First-principles data

LaYSc2Ge2O10 [C2, monoclinic] was studied in r²SCAN, where its average distance from La to its 7 nearest neighbors equals 2.567 Å and its average distance from Y to its 7 nearest neighbors equals 2.429 Å.
lanthanum yttrium tungsten nitride (LaYW2N6) [Amm2, orthorhombic] was studied in r²SCAN, where its average distance from La to its 7 nearest neighbors equals 2.524 Å.